First-principles data

compound, symmetry, system, experiment, functional, result
pyrite-type lead(IV) oxide, -, shear strain of +3% between the [110] and [001] directions, "unstrained PbO2 (β, P42/mnm): optical gap 1.7 eV", WC, calculated energy gap 0.0 eV
niobium indium carbide, R3m, -, -, DFT (r2SCAN), average DOS within approximately ±0.2 eV of the Fermi level 0.416 states/eV per atom; average band velocity magnitude at EF 4.591 10⁵ m/s; isotropically averaged Drude plasma energy 4.308 eV; ωp (basal plane) 4.966 eV; Drude plasma frequency for light polarized along c 2.522 eV; direction-averaged ρλ 14.71 10⁻¹⁶ Ω m²
Rb2Li2SeTe, P4mm, same cell size and shape as K2Li2SeTe, -, DFT (PBEsol), mean distance to the closest neighbouring atom 2.906 Å; first-shell ⟨d⟩ at the Rb site 3.573 Å
Sr4TeSe3, R-3m, -, -, hybrid DFT (HSE06), calculated energy gap 2.5 eV